Computed values

formula & case & functional & isotropic hyperfine interaction with the oxygen-17 nucleus [MHz] & ¹⁷O anisotropic hfi parameter (A∥ − a)/2 [MHz] & nuclear quadrupole coupling constant of ¹⁷O [MHz] & EFG asymmetry parameter η & local spin population from Voronoi analysis [electrons] & N$_{s}$↑ − N$_{s}$↓ in the atom's PAW sphere [electrons] \\
\hline
monoclinic HfO$_{2}$ & yttrium–magnesium defect pair (Y$_{\mathrm{Hf}}$–Mg$_{\mathrm{Hf}}$), charge 0, spin 1/2, about C1 symmetry, nucleus: O with 3 Hf at 2.05 to 2.14 Å, 3.28 Å from the atom with the most spin & HSE06 & -15.1 & -12.6 & 0.78 & 0.84 & 0.072 & 0.002 \\